compound, space group, system, method, remark, result
PF₂ adsorbed on the Rh (211) facet, -, -, RPBE//rev-vdW-DF2, the same calculation in rev-vdW-DF2 missed its lab check, "ΔE_form with HF, PH₃ and H₂ gases as the energy reference -2.23 eV"
a-Nb₂O₅, -, "one H2 molecule, transition-state structure in the ring of 5 Nb and 5 O forming one cell's limiting constriction, whose centre lies 1.75 Å from the nearest atom of the undistorted network, shortest contact 2.12 Å from guest H to host O", r2SCAN+rVV10, a learned potential made the glass, q_Bader(molecule) 0.00 e; molecular bond length 0.734 Å; maximum host-atom displacement 0.43 Å; strain energy E_strain of the host glass 0.39 eV
layered hexagonal (held flat) AlN with Gd on 8.33% of the cation sites, -, "clamped to the wurtzite phase's (0001) plane at +1% biaxial strain, one quasi-random Al44Gd4N48 cell", r2SCAN+rVV10, -, effective coordination number of aluminum 3.6; mean bond length of aluminum atoms 1.853 Å; effective coordination number of gadolinium 4.5; mean bond length of gadolinium atoms 2.185 Å; effective coordination number of nitrogen 3.4; mean bond length of nitrogen atoms 1.857 Å
"the aqueous conversion of [Cd(H2O2)(OH)2(H2O)2] (distorted square pyramidal, singlet, ligand bound by 1 OH, protonated at O and coordinated O) to [Cd(HO2)(OH)(H2O)2] (tetrahedral, singlet, ligand bound by 1 O, protonated at O)", -, "balanced by liquid water; ligand, in any protonation state: peroxide", ωB97M-V/SMD//B3LYP-D4 with no outer waters, not checked against measurements, standard-state Gibbs free energy change (25 °C) 1.3 kJ mol⁻¹
wurtzite AlN with Ca on 12.5% of the cation sites and Sn on 12.5% of the cation sites, -, "stress-free, one quasi-random Al36Ca6Sn6N48 cell", r2SCAN+rVV10, -, mean BEC of Al perpendicular to c 2.58 e; mean Z*33 of Al (3 ∥ c) 2.68 e; mean BEC of Sn perpendicular to c 3.19 e; mean Z*33 of Sn (3 ∥ c) 3.41 e; mean BEC of Ca perpendicular to c 2.12 e; mean Z*33 of Ca (3 ∥ c) 2.18 e
zinc selenide, -, Ru substitutional on Zn, DD-RSH-CAM, -, Ru–Se nearest-neighbour bond length for charge -1 2.50 Å; off-center displacement of Ru (charge state -1) 0.00 Å
InGaZnO4, P2/m, "Tc on Ga's site, Ga and Zn ordered in rows, charge +3, spin 1/2, about Cs symmetry, nucleus: Tc with 5 O at 1.76 to 2.11 Å, part of the defect and with the most spin", DD-PBE0 on HSE06 geometries, not checked against measurements, quadrupole coupling eQVzz/h of ⁹⁹Tc 37.4 MHz
reaction TiCpCl* → TiCl* + (Cp)* on N/Ti-terminated TiN(100), -, -, r2SCAN+rVV10//rev-vdW-DF2, this method puts whole depositions too far uphill, reaction energy with each species adsorbed separately 1.87 eV
a-SiO₂ (4.1 OH/nm²), -, "reaction O-H* + HfCp2Cl2 → O-Hf(C5H5)Cl2* + CpH (HfCp2Cl2 = dichlorobis(cyclopentadienyl)hafnium), lateral cell area: 1.45 nm²", r2SCAN+rVV10, not checked against measurements; includes a surface proton's move; one patch of a glass that a learned potential made; the slab has a lower form, adsorbed-product state energy with respect to the isolated reactants -1.10 eV; ΔE_rxn (separated reactants → separated products) -0.76 eV; by-product desorption energy 0.34 eV
the aqueous cleavage of the Si-O bond of SiF3-OSiH3 (a cluster model of SiO2) by two HF, -, "3 further explicit waters, etchant at 1 mol/L, its parts already together, an alternative to the lowest path found, associative path", PBE0-D3(BJ)/SMD//B3LYP-D4, this method missed its lab check, "overall free-energy barrier ΔG‡ (25 °C, largest climb from the reactants or any earlier minimum) 46.0 kJ mol⁻¹"
monoclinic HfO2, P21/c, "Y on Hf's site, charge -1", r2SCAN, -, Y–O distance (5th nearest O atom) 2.30 Å; k_stretch(Y–O) for the 5th nearest O 3.1 eV/Å²; Y–O distance (6th nearest O atom) 2.32 Å; k_stretch(Y–O) for the 6th nearest O 2.1 eV/Å²; Y–O distance (7th nearest O atom) 2.34 Å; k_stretch(Y–O) for the 7th nearest O 2.2 eV/Å²
the fourth transition state in the aqueous cleavage of the Si-N bond of Si(NH2)3-N(SiH3)2 (a cluster model of silicon nitride) by HF with H3O⁺, -, "3 further explicit waters, etchant at 1 mol/L, its parts already together, associative path; at this point: Si-F forms", B3LYP-D4/C-PCM, -, Si–N distance to the leaving group 1.729 Å; imaginary frequency (absolute value) 111 cm^-1; bond-forming Si–F distance 2.739 Å; ∠(incoming group···central atom–leaving group) 169 °
H/GaN(0001̄), -, "reaction Mg(C5H5)2(g) + H* → MgC5H5* + C5H6(g) (exchange with a surface group; the molecule's C atom bonds to the surface group's H atom, and the rest of the molecule stays on the surface) at a surface N atom, H on 3 of every 4 surface atoms, 1.05 nm² slab cell", HSE06-D3(BJ)//r2SCAN+rVV10, not checked against measurements; a lower path may exist, Ea (relative to an intermediate) 1.58 eV; energy of the transition state above the separated reactants 0.23 eV; activation energy of the reverse reaction starting from an intermediate 0.72 eV
"calcium- and titanium-codoped wurtzite AlN, with 16.7% and 16.7% of cation sites occupied, respectively", -, "zero stress, one Al₃₂Ca₈Ti₈N₄₈ special quasirandom structure (SQS)", HSE06, the same calculation in r2SCAN+rVV10 missed its lab check, "high-frequency relative permittivity ε∞ perpendicular to c 4.87; ε∞,∥ 5.03"
aqueous equilibrium [Ce(NH2OH)(H2O)7]³⁺ ⇌ [Ce(NH2O)(H2O)6]²⁺ + H2O + H⁺, -, "ligand, in any protonation state: hydroxylamine", ωB97M-V/C-PCM//B3LYP-D4 with no outer waters and a literature proton hydration energy, the same calculation in ωB97M-V/SMD missed its lab check, −log₁₀ Ka (T = 25 °C) 0.0
gas-phase dissociation InH(NEt2) → InH + NEt2, -, -, PBE0-D3(BJ)//ωB97X-D3(BJ), not checked against measurements, energy required to break the bond at T = 0 K 1.03 eV
Si2N2O, Cmc21, "N on O's site next to a vacancy of O, charge +1, atom: Si with 4 N at 1.61 to 1.79 Å, 1.6 Å from the defect", PBEsol ΔSCF on r2SCAN geometries, such values missed their lab check; the frozen core may make Si's shifts 10 to 20% too large, binding-energy shift of the Si 2p photoemission peak from its position in the defect-free material -0.55 eV
"Ba-doped, O-deficient tetragonal HfO₂ (P42/nmc) with Ba on 6.25% of cation sites and compensating vacancies on 3.12% of O sites", -, "epitaxially strained to the (001) plane of the polar phase at +2% biaxial strain, in its own lowest-energy orientation, single Hf₃₀Ba₂O₆₂ SQS", PBEsol, "the same calculation in r2SCAN+rVV10 missed its lab check; the tetragonal cell is distorted, and is tetragonal only on average", "mean static relative permittivity at constant strain 29.4; ε⊥ at constant strain (4-fold axis in-plane) 34.4; lowest principal static κ at fixed strain 23.0; intermediate principal low-frequency dielectric constant at constant strain, ionic plus electronic 30.2; ε_max^S (static, largest principal value) 34.9"
bare Ir(111), -, "Se atom (bonded to 3 Ir of the surface) of reacted H2Se (split into Se (on Ir) and 2 × H (on Ir)), coverage 0.98 per nm²", PBEsol ΔSCF on r2SCAN+rVV10 geometries, "its lab check passed, but had no case like this; its calibration, in a metal, may not carry over; other products may be lower", binding energy Eb of the selenium 3d5/2 level with respect to the Fermi energy after calibration to one experimental line 54.31 eV
bare W(110), -, "HfCl4 adsorbed on a full inhibitor layer of ethanethiol (bound by EtSH → C2H5S* + ½ H2; 6.1 per nm²), 1.48 nm² cell, gas at 10 Pa", transition-state theory on r2SCAN+rVV10, not checked against measurements; with estimated vibrations, "log10 of the fractional coverage of physisorbed or chemisorbed intact molecules in equilibrium with the gas at 250 °C, not counting reactions -10.5"
reaction Cu(dmap)* → Cu(CH3N(CH3)CH2CH(CH2)O)* + H* on Al-terminated θ-CuAl2(001), -, dmap: 1-dimethylamino-2-propoxide, RPBE//rev-vdW-DF2, -, transition-state energy relative to the adsorbed reactant 1.71 eV
4H-SiC(0001) slab with every top-layer silicon atom terminated by one OH group, -, "(dimethylamino)trimethylsilane adsorbed, lateral cell area: 0.98 nm²", transition-state theory on rev-vdW-DF2//r2SCAN+rVV10, not checked against measurements; on the hexagonally stacked one of this polytype's two terraces, log10 k_des (k_des in s⁻¹) for desorption of the intact molecule at 150 °C 12.5
cyclic surface species [CH₂CH₂CHCHCH] on the Si termination of CoSi₂(111), -, -, RPBE//rev-vdW-DF2, the same calculation in rev-vdW-DF2 missed its lab check, formation energy referenced to gas-phase CH₄ and H₂ 6.11 eV
silicon, -, "complex formed by a H interstitial and a substitutional Pt atom, total magnetic moment 0 μB for q = +1 and 1 μB for q = 0", DD-r2SCAN, such values missed their lab check, structural relaxation energy of the q = +1 state from the atomic positions of the q = 0 state 0.12 eV; Huang–Rhys S of the final charge state +1 after a vertical transition at the geometry of charge state 0 7.9; effective vibrational quantum ħΩ at charge +1 along the generalized coordinate Q between charge states +1 and 0 15 meV; structural relaxation energy of the q = 0 state from the atomic positions of the q = +1 state 0.17 eV; Huang–Rhys S of the final charge state 0 after a vertical transition at the geometry of charge state +1 13; effective vibrational quantum ħΩ at charge 0 along the generalized coordinate Q between charge states +1 and 0 13 meV
"an extra Ga atom in hydrogenated amorphous silicon, with 10% H", -, Fermi level at mid-gap, r2SCAN+rVV10 on r2SCAN geometries, "not checked against measurements; a learned potential made the glass; the cell was lower at charge 0, which isn't counted", charge state with the lowest formation energy 1 e
SiH3(NMe2) adsorbed on a free monolayer of WS2, -, "intact molecule, surface coverage 0.72 nm^-2", r2SCAN+rVV10, not checked against measurements, "electronic adsorption energy ΔE_ads, exothermic negative -0.45 eV"
the reaction Mo((CH3)3CN)2(CH3NCH2)(N(CH3)2)* → Mo((CH3)3CN)2(N(CH3)2)* + CH3NCH2* on Mo(111), -, -, harmonic transition-state theory on r2SCAN+rVV10//rev-vdW-DF2, "the same calculation in rev-vdW-DF2 missed its lab check on barriers; the barrier may be too low, as DFT didn't follow the whole path", log₁₀ of the forward rate constant kf (s⁻¹) at 200 °C 11.0; log₁₀ of the forward rate constant kf (s⁻¹) at 300 °C 11.3; log₁₀ of the forward rate constant kf (s⁻¹) at 400 °C 11.4; log10 of the backward rate constant in site⁻¹ s⁻¹ at 300 °C and unit coverages -0.6
wurtzite-type Zn₀.₆₇Mg₀.₃₃O containing Sn at 2.08% of cation sites and charge-balancing cation vacancies at 2.08% of cation sites, -, "zero stress, one Zn₃₀Mg₁₆SnO₄₈ special quasirandom structure (SQS)", HSE06, not checked against measurements; linear only in small strains, c-axis longitudinal acoustic velocity with piezoelectric stiffening 6.33 km/s
PdGa₅, No. 140, r²SCAN geometry, LAK + Boltzmann transport with a constant mean free path, the same calculation in r2SCAN missed its lab check; so anisotropic that a polycrystal's value can lie far from the mean, "ordinary RH (B ∥ a, B → 0, 295 K) 3.00 ×10⁻¹⁰ m³/C; ordinary weak-field Hall coefficient at 295 K with the field along the c axis (negative for electron-like carriers) 1.25 ×10⁻¹⁰ m³/C; orientation-averaged normal Hall coefficient at 295 K (low field, negative for n-type conduction) 2.42 ×10⁻¹⁰ m³/C"
non-crystalline Si₃N₄ with 4.3 surface NH₂ and 4.3 surface NH per square nanometer, -, "(cyclopentadienyl)tris(dimethylamido)hafnium adsorbed on a full inhibitor layer of hexafluoroacetylacetone (enol) (bound by Hhfac + NH2* → C5HO2F6* + NH3; 1.7 per nm²), less one molecule per cell,, lateral cell area: 1.16 nm²", transition-state theory on rev-vdW-DF2//r2SCAN+rVV10, not checked against measurements; one patch of a glass that a learned potential made; the slab has a lower form; with estimated vibrations, activation energy of non-dissociative desorption at 250 °C (Arrhenius) 0.85 eV; log10 k_des (k_des in s⁻¹) for desorption of the intact molecule at 150 °C 8.9; log10 k_des (k_des in s⁻¹) for desorption of the intact molecule at 250 °C 10.9; log10 k_des (k_des in s⁻¹) for desorption of the intact molecule at 350 °C 12.2
"clean, fully strained Si₀.₇₅Ge₀.₂₅(001)-2×1, lattice-matched in plane to Si (strain −1.0%)", -, "reaction PH3(g) → PH2* + H* (dissociative adsorption) at the two atoms of one dimer (bare Ge and bare Ge), 2.36 nm² slab cell", r2SCAN+rVV10, one random arrangement of the alloy, length of the newly formed P-Ge bond in the product 2.33 Å; length of the newly formed H-Ge bond in the product 1.53 Å
amorphous InGaZnO_x (In/Ga/Zn molar ratio 1/3/2), -, "Zn atom (neighbours O at 1.90, 2.01, 2.08 and 2.20 Å; nearest metal Zn at 3.04 Å; 3.81 Å from the defect) at an O vacancy (charge +2; the missing O was bonded to 3 Ga; nearest metals Ga at 1.7 Å, Ga at 1.9 Å, Zn at 3.1 Å, Zn at 3.3 Å and Ga at 3.4 Å)", r2SCAN, "not checked against measurements; a learned potential made the glass; includes a lasting rearrangement of the glass; without the cell's charged background, about 0.2 eV higher per unit of positive charge; with the core hole its sign may differ", "initial-state Zn 1s core-level binding energy shift relative to the Zn average in the defect-free film 0.71 eV; initial-state contribution to the Zn 1s binding energy shift, referenced to the same atom with no defect present 0.86 eV"